{"formula": "ClMn₂P", "sg": "P3m1, trigonal", "case": "ISPIN = 1", "xc": "LDA", "remark": "doubtful: it includes the strain energy of another functional's geometry", "energy relative to the FM-initialized state [meV per Mn atom]": -197.7}